DFT results

| formula | system | functional | remark | result |
|---|---|---|---|---|
| Si (Fd-3m) with Al on 1.85% of the Si sites (9.2×10²⁰ cm⁻³) | periodic array of neutral dopants, at the undoped r2SCAN lattice, no spin-orbit coupling | TASK on r2SCAN geometries | not checked against measurements | folding-corrected band slope dE/dk at the Fermi surface relative to the undoped band's 0.96; fraction of spectral weight remaining in the unfolded band at the Fermi surface (FS) 86 %; Al-derived fraction of the band at the Fermi level EF 5.0 %; host band weight on the substitution site before doping (at the Fermi surface) 1.9 % |
| InGaZnO4 in the R3m structure with 25% Al occupancy of the Zn positions (dopant density 3.1×10²¹ cm⁻³) | non-SOC calculation, crystal with distinct Ga and Zn layers, ordered array of charge-neutral dopants, undoped lattice constants from r2SCAN | LAK on r2SCAN geometries | not checked against measurements | folding-corrected band slope dE/dk at the Fermi surface relative to the undoped band's 0.99; fraction of spectral weight remaining in the unfolded band at the Fermi surface (FS) 97 %; Al-derived fraction of the band at the Fermi level EF 1.0 %; host band weight on the substitution site before doping (at the Fermi surface) 2.0 % |
| InGaZnO4 (R3m) with Si on 11.1% of the Zn sites (1.4×10²¹ cm⁻³) | crystal with Ga and Zn in separate layers, periodic array of neutral dopants, at the undoped r2SCAN lattice, no spin-orbit coupling | LAK on r2SCAN geometries | not checked against measurements | folding-corrected band slope dE/dk at the Fermi surface relative to the undoped band's 0.99; fraction of spectral weight remaining in the unfolded band at the Fermi surface (FS) 95 %; Si-derived fraction of the band at the Fermi level EF 0.5 %; host band weight on the substitution site before doping (at the Fermi surface) 1.2 % |
| InGaZnO4 in the R3m structure with 11.1% Ti occupancy of the Ga positions (dopant density 1.4×10²¹ cm⁻³) | non-SOC calculation, crystal with distinct Ga and Zn layers, ordered array of charge-neutral dopants, undoped lattice constants from r2SCAN | r2SCAN meta-GGA | not checked against measurements | folding-corrected band slope dE/dk at the Fermi surface relative to the undoped band's 0.84; fraction of spectral weight remaining in the unfolded band at the Fermi surface (FS) 78 %; Ti-derived fraction of the band at the Fermi level EF 13 %; host band weight on the substitution site before doping (at the Fermi surface) 1.8 % |